Q: What does TASK give for C14H12N2O4 (space group P-1, No. 2) (at 1.5 GPa) (remark: doubtful: the cell's symmetry or starting geometry may have kept it from a lower structure)?
A: The electron effective mass is 2.88 m₀.

Q: What does r2SCAN meta-GGA give for V2Si2O7 (space group Fd-3m)?
A: The electron effective mass is 1.50 m₀.

Q: What does r2SCAN meta-GGA give for Sn2GeSe6 (space group R-3, No. 148)?
A: The electron effective mass is 0.33 m₀.

Task: estimate the r2SCAN meta-GGA result for K4Cu2AsSb (space group Amm2).
Answer: electron effective mass 0.39 m₀